Crystal, Space group, Case, Theory, Calculated Eg (direct) [eV]
hexagonal NaBeAs, P63/mmc, +1% equibiaxial strain in (10-10), HSE06, 2.067
CaZnO2, Pmmn, -2.4% biaxial strain in the (001) plane, PBEsol, 2.952